diamond cubic Si (space group Fd-3m), Al on Si's site next to interstitial Fe, charge +1, spin 2, about Cs symmetry, nucleus: Si with 4 Si at 2.34 to 2.41 Å and 1 Fe at 2.47 Å, 2.47 Å from the atom with the most spin, mean of 2 alike | r2SCAN on HSE06 geometries (remark: the isotropic part lacks core polarization) | ²⁹Si Fermi contact term: 0.21 MHz | b(²⁹Si) (A∥ = a + 2b): 1.15 MHz